Simulation summary

In(C₂H₈N₂)(OH)(H₂O)₃²⁺ (aq), octahedral, singlet, ligand bound by 2 amine N; ligand, in any protonation state: ethylenediamine by B3LYP-D4/C-PCM with no outer waters -> shortest bond length from In to the ligand's amine N 2.255 Å, longest bond length from In to the ligand's amine N 2.270 Å, bond distance between indium and the hydroxyl oxygen 2.054 Å, shortest In–O(aqua) bond length 2.295 Å, longest In–OH2 bond length 2.307 Å
gas-phase dissociation SnCpCl3 → SnCl3 + Cp by B2GP-PLYP-D3(BJ)//ωB97X-D3(BJ) (remark: not checked against measurements) -> bond dissociation energy at 0 K 2.33 eV
interstitial H2O (molecular or as 2 OH) in low-density amorphous InGaZnO₄ (ρ = 4.75 g/cm³), at a site beside a void where it rests at charge 0 as two hydroxyls, with O bonded to Zn at 2.03 Å, Zn at 2.07 Å, In at 2.20 Å, and O bonded to Zn at 1.95 Å, In at 2.19 Å, Fermi level at the conduction band minimum, against water vapour by DD-PBE0 (remark: a learned potential made the glass; not checked against measurements, and a related check on crystals missed; without dispersion; one site in one model; includes a lasting rearrangement of the glass) -> formation energy at charge 0 -1.44 eV
otherwise H-covered Si(001)-2×1 with rebonded SB steps, reaction SiH4(g) → SiH3* + H* (dissociative adsorption; SiH3 goes to the Ge atom and H to the Si atom) at two neighbouring rebonded atoms at a step's foot (bare Si and bare Ge), 4.73 nm² cell by HSE06-D3(BJ)//r2SCAN+rVV10 (remark: r2SCAN+rVV10 missed its lab check on barriers) -> transition-state energy relative to the adsorbed state 0.15 eV, transition-state energy relative to the separated reactants -0.30 eV, reverse barrier 2.12 eV
amorphous SiO₂ with 4.1 OH/nm², reaction O-H* + HfCl4 → O-HfCl3* + HCl at a full inhibitor layer of tris(dimethylamino)(methyl)silane (bound by SiMe(NMe2)3 + H* → SiC5H15N2* + C2H7N; 1.4 per nm²), less one molecule per cell,, 1.45 nm² cell by r2SCAN+rVV10 (remark: one patch of a glass that a learned potential made; the slab has a lower form) -> Bader charge on the reacting O atom in the transition state -1.49 e, Bader charge on the reacting H atom in the transition state 0.47 e, Bader charge on the reacting Hf atom in the transition state 2.55 e, Bader charge on the reacting Cl atom in the transition state -0.52 e
W(110) (clean surface), tricarbonyl(cycloheptatriene)molybdenum adsorbed on a full inhibitor layer of bis(dimethylamino)dimethylsilane (bound by SiMe2(NMe2)2 → SiC4H12N* + C2H6N*; 1.3 per nm²), less one molecule per cell,, 1.48 nm² cell by optB88-vdW//r2SCAN+rVV10 (remark: not checked against measurements; the adsorbed molecule has taken so much charge that it has all but reacted) -> ΔE_ads for the molecularly adsorbed state (negative = stable) -4.32 eV
gas-phase dissociative ionization e⁻ + Nb(OEt)3 → Nb(OEt)2 + OEt⁺ (rearranged) + 2 e⁻ by ωB97M-V//ωB97X-D3(BJ) (remark: not checked against measurements) -> minimum energy thermochemically required for the reaction at 0 K 10.47 eV
an O vacancy near the interface of amorphous Al2O3 on amorphous InGaZn4O7, 0.4 Å into the amorphous Al2O3 from interface 2, total charge +2, reaction: H in the O vacancy + H on a nearby anion → the vacancy + H2 by r2SCAN (remark: one path at one site in one model; an end point may not be fully relaxed; more than one step, with one saddle converged; not checked against measurements) -> forward activation energy 0.83 eV, reverse barrier 0.08 eV
SiO₂ etching in water (cluster Si(OH)₃-OSiH₃, Si-O bond broken by 2 HF), 3 further explicit waters, etchant at 1 mol/L, its parts already together, associative path by LC-ωPBE-D3(BJ)/SMD//B3LYP-D4 (remark: this method missed its lab check; the change with temperature is unreliable) -> log10 of the Eyring rate constant per bond (s⁻¹) at 80 °C and 1 M preassociated etchant 1.9
diamond cubic Si (space group Fd-3m), interstitial Ta, charge 0, spin 1/2, about C3v symmetry, nucleus: Ta with 10 Si at 2.45 to 2.81 Å, part of the defect and with the most spin by DD-PBE0 on HSE06 geometries (remark: transition-metal guests' couplings missed their lab check; sensitive to the k-mesh; rough, as it's sensitive to the k-mesh; the orbital term is left out, and may be large; the isotropic part lacks core polarization) -> axial component b of the ¹⁸¹Ta hyperfine tensor (A∥ = A_iso + 2b) 16.7 MHz
the gas-phase reaction CuCp(OH2) → CuCp + H2O by a collision-limit estimate on PBE0-D3(BJ) (remark: not checked against measurements) -> log10(k∞,max/s⁻¹) at 200 °C 6.7, log10(k∞,max/s⁻¹) at 300 °C 8.3, log10(k∞,max/s⁻¹) at 400 °C 9.5
monolayer MoS2, with one top S in 16 missing, etch step SF6(g) → F (on 3 Mo) + SF5 (near the surface, with no covalent bond to it), where the SF5 is held as an anion (SF6 breaking its S-F bond), 1.40 nm² cell by transition-state theory on HSE06-D3(BJ)//r2SCAN+rVV10 (remark: not checked against measurements) -> log10 of the elementary-step rate per free surface site in s⁻¹ from the gas at p = 1 Torr and T = 25 °C -13.6, log10 of the elementary-step rate per free surface site in s⁻¹ from the gas at p = 1 Torr and T = 250 °C -6.3, log10 of the elementary-step rate per free surface site in s⁻¹ from the gas at p = 1 Torr and T = 600 °C -2.1, log₁₀ of the surface reaction rate constant k (s⁻¹) from the adsorbed state at 25 °C -8.6, log₁₀ of the surface reaction rate constant k (s⁻¹) from the adsorbed state at 250 °C 0.8, log₁₀ of the surface reaction rate constant k (s⁻¹) from the adsorbed state at 600 °C 5.8